{"compound": "[MoO2F3(OH)]³⁻ trianion in the aqueous phase", "system": "octahedral, doublet", "method": "B3LYP-D4/C-PCM with 12 explicit outer waters", "average Mo–F bond length [Å]": 2.108, "mean Mo=O distance [Å]": 1.778, "average Mo–O(hydroxide) bond length [Å]": 2.027, "hydrogen-bond number NHB (donor: solute, acceptor: outer waters)": 0.00, "number of solute–outer water hydrogen bonds with the solute as acceptor": 12}
{"compound": "interstitial O2 in a-InGaZnO with In:Ga:Zn = 1:3:6", "method": "HISS", "remark": "a learned potential made the glass; not checked against measurements, and a related check on crystals missed", "standard deviation over sites beside voids of the effective correlation energy U [eV]": 0.42}
{"compound": "diamond cubic Si", "space_group": "Fd-3m", "system": "Au on Si's site next to N on Si's site, charge +1, spin 1/2, about C1 symmetry, nucleus: Au with 3 Si at 2.42 to 2.44 Å, part of the defect, 2.42 Å from the atom with the most spin", "method": "PBEsol on HSE06 geometries", "remark": "transition-metal guests' couplings missed their lab check; the orbital term is left out, and may be large", "isotropic hyperfine parameter a for ¹⁹⁷Au [MHz]": -17.2, "b(¹⁹⁷Au) (A∥ = A_iso + 2b) [MHz]": 14.7}
{"compound": "amorphous In-Ga-Zn-O (In:Ga:Zn = 2:1:3)", "system": "O atom (neighbours Zn at 1.93 Å (which has 4 O), Zn at 1.96 Å (4 O), Zn at 2.00 Å (4 O), In at 2.29 Å (5 O); 2.48 Å from the defect) at an O vacancy (charge +2; the missing O was bonded to 1 In, 1 Ga and 2 Zn; nearest metals Zn at 2.1 Å, Zn at 2.1 Å, In at 2.4 Å, Ga at 2.6 Å and In at 3.0 Å)", "method": "LAK on r²SCAN geometries", "remark": "such values missed their lab check; a learned potential made the glass", "oxygen-17 quadrupolar coupling C_Q [MHz]": -1.40, "asymmetry parameter of the nuclear quadrupole interaction": 0.88}
{"compound": "interstitial oxygen in amorphous InGaZnO4", "system": "at a site where it rests at charge 0 as a peroxide ion, with O bonded to In at 2.15 Å, Ga at 2.20 Å, In at 2.30 Å, and O bonded to Ga at 1.95 Å, Zn at 2.13 Å", "method": "HSE06 (relaxed in HSE06)", "remark": "a learned potential made the glass; not checked against measurements, and a related check on crystals missed; one site in one model; includes a lasting rearrangement of the glass", "(1-/0) defect level below the bottom of the conduction band [eV]": 0.04, "(2-/1-) defect level below the bottom of the conduction band [eV]": 1.44, "(2-/0) defect level above the top of the valence band [eV]": 1.70, "(1-/0) defect level above the top of the valence band [eV]": 2.40, "(2-/1-) defect level above the top of the valence band [eV]": 1.01}
{"compound": "monoclinic HfO2", "space_group": "No. 14", "system": "interstitial Hf (Hf_i), net spin 0 μB at charge +2 and 1 μB at charge +1", "method": "DFT (r2SCAN)", "remark": "a lower electronic state was found; such energies were too low in their lab check", "Eem for electron capture at q = +2 (vertical, if radiative) [eV]": 0.37, "vertical photoionization energy for electron emission from charge state +1 [eV]": 1.90}
{"compound": "phosphosilicate glass with one P to eight Si (modelled as Si32P4O74)", "system": "one H2O molecule, at one cell's bottleneck, in a ring of 7 Si, 2 P and 9 O atoms, centred 2.13 Å from the nearest atom of the undisturbed glass, closest contact H to O 1.72 Å", "method": "rev-vdW-DF2 on r²SCAN+rVV10 geometries", "remark": "not checked against measurements; the glass is a bond-switching model", "percolation barrier for permeation through the glass, measured from the free gas [eV]": 0.07, "diffusion barrier (highest point on the lowest-barrier path through the glass, relative to the lowest-energy site) [eV]": 0.55}
{"compound": "the reaction Ir(acac)3* → Ir(CH3C(O)CC(CH3)O)(acac)2* + H* on Ir(111) precovered with 15.5 Si per nm²", "system": "1.61 nm² cell, acac: acetylacetonate", "method": "optB88-vdW//rev-vdW-DF2", "remark": "the same calculation in rev-vdW-DF2 missed its lab check on clean surfaces' barriers; an adsorbed state may be short-lived", "activation energy of the reverse reaction from the separately adsorbed products [eV]": 2.23}
{"compound": "Al2Cu", "space_group": "No. 140", "system": "unsupported (101) film with a thickness of 3 nm, made, 48 atomic layers, both faces Al-terminated and cut 0.34 Å above the next Cu layer, 300 K, current along [1-1-1]", "method": "DFT (r2SCAN)", "remark": "not checked against measurements", "Sharvin conductance per unit width [G₀/nm]": 21.6, "Sharvin conductance per unit cross section GSh/A [×10¹⁵ S/m²]": 0.558, "ballistic conductance per unit area relative to bulk": 0.585, "σ/σ_bulk in the constant relaxation time approximation with τ = τ_bulk": 0.386}
{"compound": "adlayer of chd on Ru(10-15)", "system": "1.35 nm² cell, chd: 1,3-cyclohexadiene", "method": "rev-vdW-DF2", "remark": "not checked against measurements", "average adsorption energy per adsorbate at a coverage of 0.7 nm⁻² (negative if bound) [eV]": -3.05, "average adsorption energy per adsorbate at a coverage of 1.5 nm⁻² (negative if bound) [eV]": -2.84, "average adsorption energy per adsorbate at a coverage of 3.0 nm⁻² (negative if bound) [eV]": -2.49}
{"compound": "MgO", "space_group": "Fm-3m", "system": "Na migration by the vacancy mechanism, path: the lowest for long-range travel, on Mg's site, paired with a vacancy of Mg, charge -3", "method": "DFT (r2SCAN)", "remark": "the pair may not be bound; a rival form or path lies close; not checked against measurements", "energy barrier to migration with the cell volume changed hydrostatically by -1.5% [eV]": 1.818, "energy barrier to migration with the cell volume changed hydrostatically by +1.5% [eV]": 1.699, "migration energy at -2% biaxial strain in the (001) plane for the most favorable orientation [eV]": 1.749, "migration energy at +2% biaxial strain in the (001) plane for the most favorable orientation [eV]": 1.495, "minimum hopping barrier among orientations at ε = -1% under uniaxial stress σ ∥ [110] [eV]": 1.743, "minimum hopping barrier among orientations at ε = +1% under uniaxial stress σ ∥ [110] [eV]": 1.612}
{"compound": "CH3CH2CH2(a) → CH3CH2CH(a) + H(a) on the Si-terminated (112) face of the tetragonal polymorph of MoSi2", "method": "RPBE//rev-vdW-DF2", "remark": "the barrier may be too low, as DFT didn't follow the whole path", "energy barrier for the surface reaction from the adsorbed initial state [eV]": 1.62}
{"compound": "dissociative (e,2e) ionization of gas-phase MoOCl(NH2) to NH2⁺ and neutral MoOCl", "method": "CCSD(T)//ωB97X-D3(BJ)", "remark": "not checked against measurements; some of this molecule's thresholds have a large triples correction; a ground state's spin is unsure", "thermodynamic threshold (T = 0 K) [eV]": 14.81}
{"compound": "hydroxylated α-Al2O3(0001) (15.3 bridging OH/nm²)", "system": "surface O atom (bonded to 2 Al, and to Al of the adsorbate; accepting an H bond from O; level with the adsorbate-free surface's top heavy atom) beside the adsorbed product of the step O-H* + AlMe3 → O-AlMe2* + CH4, coverage 0.73 per nm²", "method": "HSE06 ΔSCF on r²SCAN+rVV10 geometries", "remark": "its lab check passed, but had no case like this; the product may have lower forms", "O 1s core ionization energy (relative to the vacuum level of the surface with no adsorbate, calibrated using one experimental peak) [eV]": 533.71, "XPS chemical shift of O 1s from the substrate component [eV]": -0.45}
{"compound": "ZnF(NH2)⁻(g) → ZnF⁻(g) + NH2(g)", "method": "ωB97M-V//ωB97X-D3(BJ)", "remark": "not checked against measurements", "energy change on dissociation at 0 K [eV]": 1.79}
{"compound": "TiN", "space_group": "No. 225", "system": "close-packed A-type ledge, whose riser is a square microfacet, on the (111) face (nitrogen termination), unreconstructed, one layer high, from the vicinal (113) surface with terraces 4.3 Å wide, lowest-energy edge termination in PBEsol at midway chemical potentials, whose least coordinated atom is N with 3 neighbours, with 0.33 fewer N atoms per period than the crystal and its terraces would have", "method": "DFT-PBEsol", "remark": "the same calculation in r2SCAN+rVV10 missed its lab check; the unreconstructed terrace may be unstable against steps", "step energy per repeat unit at the midpoint of the pure-element chemical potential limits [meV]": -650, "step formation energy β per unit length (chemical potentials halfway between the elemental limits) [meV/Å]": -218.3, "titanium-rich step-edge formation energy per repeat (μ_Ti at its pure-element value) [meV]": -1298, "nitrogen-rich step-edge formation energy per repeat (μ_N at its pure-element value) [meV]": -2}
{"compound": "gas-phase dissociative electron attachment e⁻ + Ta(NEtMe) → Ta + NEtMe⁻", "method": "PBE0-D3(BJ)//ωB97X-D3(BJ)", "remark": "not checked against measurements; an atom's spin-orbit lowering may be too small", "thermodynamic threshold (T = 0 K) [eV]": 3.04}
{"compound": "Si-doped 180° (010) domain wall (Si on the Hf site) in the polar orthorhombic Pca2_1 phase of HfO2", "system": "with the tetragonal pattern reversed and the polar layers in register, which is locally Pbca, charge 0, defect at (0, 0, 0) of the non-polar parent's cell, one defect per 53 Å² of wall, wall moving with oxygen staying in its cation tetrahedron", "method": "r²SCAN on r²SCAN+rVV10 geometries", "remark": "not checked against measurements", "barrier to the wall stepping through the defect in the more favorable direction [eV]": 1.292, "activation energy for the domain wall to step through the defect (harder direction) [eV]": 1.736, "overall energy barrier for the domain wall to pass the defect, easier direction [eV]": 2.072, "overall energy barrier for the domain wall to pass the defect, harder direction [eV]": 2.072, "Eb of the pristine domain wall (same wall area) [eV]": 2.063}
{"compound": "FSG dielectric (SiOF) with [F] = 7 at.% (Si36F8O68)", "system": "reaction Si-O + H2 → Si-H + H-O of one molecule with one Si-O bond, at one 1.62 Å bond picked for a low transition state, with the attacked Si bonded to 1 F and 3 O, and the leaving O to 2 Si at an angle of 135° to the bond, at the transition state", "method": "r²SCAN+rVV10", "remark": "the glass is a bond-switching model", "partial-Hessian imaginary frequency (remaining host atoms fixed) [cm⁻¹]": 1100, "distance between the attacked Si and the leaving O [Å]": 1.92, "Si–H distance (attacked atom to the molecule's attacking atom) [Å]": 1.64, "distance between the molecule's attacking and transferred hydrogen atoms [Å]": 0.99, "distance between the leaving O and the transferred H [Å]": 1.26}
{"compound": "amorphous In-Ga-Zn-O (In:Ga:Zn = 2:1:1)", "system": "hydroxyl's O at interstitial H (charge +1)", "method": "DFT (r2SCAN)", "remark": "such values missed their lab check; a learned potential made the glass; some sites aren't minima in HSE06; some sites include a lasting rearrangement of the glass", "size of the quadrupole coupling C_Q of ¹⁷O (mean over the 4 sites where it's bonded to 1 In, 1 Ga and 1 Zn) [MHz]": 4.07}
{"compound": "gas-phase reaction TaF(OH)4 → TaF(OH)3 + OH", "method": "r²SCAN-D4//PBE0-D3(BJ)", "remark": "not checked against measurements", "bond dissociation enthalpy (BDE) at 298 K [kJ/mol]": 478.0}
{"compound": "isolated system of one neutral titanium atom and one neutral vanadium atom", "system": "lowest electronic state found, classical scattering by the repulsive part of the potential, Ti striking V at rest, by laboratory energy", "method": "scalar-relativistic r²SCAN", "remark": "not checked against measurements", "Sn at 194 eV [eV Å²]": 284, "Sn at 582 eV [eV Å²]": 524, "Sn at 1940 eV [eV Å²]": 944, "Sn at 5819 eV [eV Å²]": 1360}
{"compound": "W(110) (clean surface)", "system": "tetrakis(ethylmethylamido)hafnium adsorbed on a full inhibitor layer of acetic acid (bound by AcOH → C2H3O2* + ½ H2; 7.4 per nm²), 1.48 nm² cell", "method": "r²SCAN+rVV10", "minimum molecule–inhibitor H–H distance [Å]": 2.24, "precursor Hf height above the top non-hydrogen atom of the undisturbed layer [Å]": 4.6, "net QTAIM (Bader) charge of the adsorbed species [e]": 0.01}
{"compound": "amorphous SiO2 surface bearing 4.1 OH groups per nm²", "system": "reaction C5H15N2Si* + H* → CH4 + C4H12N2Si* at a full inhibitor layer of tris(dimethylamino)(methyl)silane (bound by SiMe(NMe2)3 + H* → SiC5H15N2* + C2H7N; 1.4 per nm²), 1.45 nm² cell", "method": "transition-state theory on rev-vdW-DF2//r²SCAN+rVV10", "remark": "r2SCAN+rVV10 missed its lab check on layers' densities and losses; one patch of a glass that a learned potential made; the saddle may be that of another motion; the slab has a lower form", "activation energy of the forward reaction from the local Arrhenius slope at 250 °C [eV]": 2.61, "log10 k_fwd (k_fwd in s⁻¹) at 250 °C": -11.1, "log10 of the reverse rate constant in s⁻¹ at 250 °C": -16.8}
{"compound": "gaseous Ir(C4H6)", "system": "name: (butadiene)iridium", "method": "ωB97M-V//ωB97X-D3(BJ)", "Ir 6s contribution to the hole orbital after ionisation without geometry relaxation [%]": 47, "C 2p contribution to the hole orbital after ionisation without geometry relaxation [%]": 24, "Ir 5d contribution to the hole orbital after ionisation without geometry relaxation [%]": 22, "proportion of the orbital vacated on vertical ionisation lying outside the occupied shells of the free atoms [%]": 6, "RMS radius of the orbital vacated by vertical ionization [Å]": 1.9}
{"compound": "the reaction SiIN(C(CH3)(NCH3))(CH3)* → Me-amd* + SiI* on Co/Si-terminated CoSi(100)", "system": "Me-amd: N,N'-dimethylacetamidinate", "method": "r²SCAN+rVV10//rev-vdW-DF2", "remark": "not checked against measurements; an adsorbate has partly split; close to its periodic image, so may depend on the cell's size; the slab's lower magnetic state isn't used", "ΔrE for separately adsorbed species [eV]": -0.46}
{"compound": "the aqueous equilibrium [Co(H2O)6]³⁺ + C4H4O6²⁻ ⇌ [Co(C4H4O6)(H2O)4]⁺ + 2 H2O", "system": "ligand, in any protonation state: L-tartrate", "method": "PBE0-D3(BJ)/SMD//B3LYP-D4 with 12 explicit outer waters", "remark": "the same calculation in ωB97M-V/SMD missed its lab check; the method's mean absolute error on like measurements is 2.2 log units", "decadic logarithm of the complexation constant at 25 °C": 13.7}
{"compound": "aqueous-phase reaction of CH3COOH with Si(OH)(OSiH3)3 to form Si(OSiH3)3(OC(O)(CH3)) and H2O", "system": "undissociated molecules at 1 mol/L in pure water, no explicit solvent", "method": "ωB97M-V/C-PCM//B3LYP-D4", "remark": "checked against only a few measurements", "free-energy change ΔG from reactants to products at 25 °C [kJ/mol]": 21.8}
{"compound": "5-layer stack of WSe2 in AbA CaC BcB CbC BaB stacking", "system": "sites lettered from the bottom, anions in capitals", "method": "rev-vdW-DF2 with spin-orbit coupling", "remark": "not checked against measurements", "Ev(K) vs. top-surface vacuum level [eV]": -5.032, "layer 1 character of the valence-band maximum (bottom layer = 1) [%]": 99, "layer 2 character of the valence-band maximum (bottom layer = 1) [%]": 1, "layer 3 character of the valence-band maximum (bottom layer = 1) [%]": 0.00, "layer 4 character of the valence-band maximum (bottom layer = 1) [%]": 0.00, "layer 5 character of the valence-band maximum (bottom layer = 1) [%]": 0.00}
{"compound": "Rh(C2H4) adsorbed on RhSi(011) (MnP type, b < a < c setting) with Si termination", "method": "RPBE//rev-vdW-DF2", "remark": "the same calculation in rev-vdW-DF2 missed its lab check", "formation energy with Rh(s), CH4(g) and H2(g) as reference states [eV]": 1.93}
{"compound": "reaction MoO2F2(g) + 3 SiH4(g) → Mo(s) + SiF2(g) + 2 SiH3OH(g) + 2 H2(g)", "method": "rev-vdW-DF2", "remark": "this method missed its lab check, putting depositions too far uphill", "ZPE-uncorrected reaction energy (electronic energies only) [eV]": -1.94, "Gibbs free energy of reaction at 200 °C and 1 bar partial pressure of each gas [eV]": -2.54, "Gibbs free energy of reaction at 300 °C and 1 bar partial pressure of each gas [eV]": -2.69, "Gibbs free energy of reaction at 400 °C and 1 bar partial pressure of each gas [eV]": -2.85}
{"compound": "intermediate 2 of the SiH2(GeH3)-GeH3 + HF2⁻ reaction in water (Si–Ge scission, cluster model of SiGe)", "system": "3 further explicit waters, etchant at 1 mol/L, associative path; at this point: with the bond broken and a new group on the center", "method": "ωB97M-V/SMD//B3LYP-D4", "Wiberg index of the scissile Si–Ge bond to the leaving group": 0.05, "IAO charge on the central Si atom [e]": 0.90, "q_IAO(leaving Ge) [e]": -0.35, "Wiberg bond index of the newly formed Si–F bond": 0.56}